Sc₂IrAgGa₄ (Amm2) was studied in r2SCAN meta-GGA, where its first-neighbor distance r(Ir–Ga) equals 2.55 Å, its Ga–Ga nearest-neighbor distance equals 2.56 Å, its first-neighbor distance r(Ag–Ga) equals 2.60 Å, its first-neighbor distance r(Sc–Ir) equals 2.81 Å and its first-neighbor distance r(Sc–Ag) equals 2.84 Å.
Within r2SCAN meta-GGA, CsPtCuH₆ (P312) is found to have a first-neighbor distance r(Pt–H) of 1.66 Å, a first-neighbor distance r(Cu–H) of 1.84 Å and a first-neighbor distance r(Cs–H) of 2.86 Å.
AgGa7 (Fm-3m) was studied in r2SCAN meta-GGA, where its first-neighbor distance r(Ag–Ga) equals 2.92 Å and its Ga–Ga nearest-neighbor distance equals 2.92 Å.
Within r2SCAN meta-GGA, La₅CoRh (P2₁/m) is found to have a first-neighbor distance r(La–Co) of 2.60 Å and a first-neighbor distance r(La–Rh) of 2.78 Å.
Within r²SCAN+U+rVV10, NiSO₃·6H₂O (R3) is found to have a first-neighbor distance r(H–O) of 0.98 Å, a first-neighbor distance r(S–O) of 1.54 Å and a first-neighbor distance r(Ni–O) of 2.04 Å.
C4H8BF4N5 (P-1) was studied in r²SCAN+rVV10, where its first-neighbor distance r(H–N) equals 1.01 Å, its first-neighbor distance r(C–H) equals 1.09 Å, its first-neighbor distance r(C–N) equals 1.30 Å and its first-neighbor distance r(B–F) equals 1.39 Å.
Rb₂NaUF₈ (I4̄m2) was studied in r²SCAN+U, where its first-neighbor distance r(U–F) equals 2.20 Å, its first-neighbor distance r(Na–F) equals 2.63 Å and its first-neighbor distance r(Rb–F) equals 2.73 Å.
MgAg₈Al₂ (C2/m) was studied in r2SCAN meta-GGA, where its first-neighbor distance r(Ag–Al) equals 2.75 Å and its first-neighbor distance r(Mg–Ag) equals 2.83 Å.
Sr₄CaO₅ (I4/m) was studied in r2SCAN meta-GGA, where its first-neighbor distance r(Ca–O) equals 2.45 Å and its first-neighbor distance r(Sr–O) equals 2.53 Å.
Within r²SCAN+U, Cu₂CoCl₄ (I4̄2m) is found to have a first-neighbor distance r(Co–Cl) of 2.29 Å and a first-neighbor distance r(Cu–Cl) of 2.31 Å.
Within r²SCAN+rVV10, Rb₃Ac₂PuTe₆ (C2/m) is found to have a first-neighbor distance r(Pu–Te) of 3.19 Å, a first-neighbor distance r(Ac–Te) of 3.33 Å and a first-neighbor distance r(Rb–Te) of 3.63 Å.
Within r²SCAN+rVV10, (O₂)Bi₂F₇ (C2/m) is found to have an O–O nearest-neighbor distance of 1.18 Å and a first-neighbor distance r(Bi–F) of 2.23 Å.
half-Heusler HoNiBi was studied in r2SCAN meta-GGA, where its first-neighbor distance r(Ho–Ni) equals 2.77 Å and its first-neighbor distance r(Ni–Bi) equals 2.77 Å.
Ta3VC2As2 (P3m1) was studied in r2SCAN meta-GGA, where its first-neighbor distance r(V–C) equals 2.13 Å, its first-neighbor distance r(Ta–C) equals 2.20 Å, its first-neighbor distance r(V–As) equals 2.56 Å and its first-neighbor distance r(Ta–As) equals 2.65 Å.
C₁₁H₉N₅O₈ (Cc) was studied in r²SCAN+rVV10, where its first-neighbor distance r(H–O) equals 0.98 Å, its first-neighbor distance r(H–N) equals 1.01 Å, its first-neighbor distance r(C–H) equals 1.08 Å, its first-neighbor distance r(O–N) equals 1.23 Å, its first-neighbor distance r(C–O) equals 1.24 Å and its first-neighbor distance r(C–N) equals 1.34 Å.
Within r²SCAN+rVV10, Tl₃Dy₂ErTe₆ (C2/m) is found to have a first-neighbor distance r(Er–Te) of 3.06 Å, a first-neighbor distance r(Dy–Te) of 3.08 Å and a first-neighbor distance r(Tl–Te) of 3.42 Å.